First-principles data

Within r²SCAN, Y₂PdAg (Amm2) is found to have a V/N of 23.4 Å^3/atom. RbK3Na2P2 (P3m1) was studied in HSE06, where its mass per unit volume equals 2.049 g/cc, its mean nearest-neighbor separation equals 3.229 Å, its a-axis lattice constant equals 5.232 Å, its unit cell dimension c equals 10.62 Å and its mean distance d_avg of the 3 nearest atoms from the P site equals 3.021 Å. MgBeGe₂P₄ (I-4) (-3.6% biaxial strain in the (001) plane) was studied in CHGNet 0.3.0+D3(BJ) (machine-learned potential), where its V/N equals 19.0 Å^3/atom. NaRbTe (F-43m) was studied in r²SCAN+rVV10, where its conduction-band effective mass equals 0.28 mₑ.